First-principles data

* Se1 Sn2 Te1(11-20) [R-3m], film thickness 8.6 Å: PBEsol surface energy 0.3 J/m²
* C4 Mo1 Ta1 V2(010) [C2/m], film thickness 6.0 Å: PET-OMAD-S (machine-learned potential) surface energy 3.0 J/m²
* Cd5 Hg1 Se3 Te3(010) [Cm], film thickness 13.4 Å: PBEsol surface energy 0.3 J/m²
* SiC [P63/mmc], (10-10) surface, 4.9 Å film: PBEsol surface energy 2.9 J/m² [observed: SiC (hexagonal, P63mc): mean surface energy = 3 J/m²]